LuMgCd2 (space group #225) by r²SCAN => ρ(300 K) for 8 nm × 8 nm wire from r2SCAN 20.1 uOhm cm
Sc2RhIr (space group Fm-3m) by r²SCAN => ρ(300 K) for 8 nm × 8 nm wire from r2SCAN 25.8 uOhm cm
Sc3Be2Si2As (space group P-6m2) by r²SCAN => ρ(300 K) for 8 nm × 8 nm wire from r2SCAN 38.8 uOhm cm
MgNbB4 (space group #191) by r²SCAN => ρ(300 K) for 8 nm × 8 nm wire from r2SCAN 24.5 uOhm cm
Lu3Si5H (space group #189) by r²SCAN => ρ(300 K) for 8 nm × 8 nm wire from r2SCAN 62.8 uOhm cm
LiOs2Be7Si2 (space group P3m1) by r²SCAN => ρ(300 K) for 8 nm × 8 nm wire from r2SCAN 48.0 uOhm cm
Pd4Cu3In (space group #123) by r²SCAN => ρ(300 K) for 8 nm × 8 nm wire from r2SCAN 16.8 uOhm cm
Li2PdPtH2 (space group #47) by r²SCAN => ρ(300 K) for 8 nm × 8 nm wire from r2SCAN 6.1 uOhm cm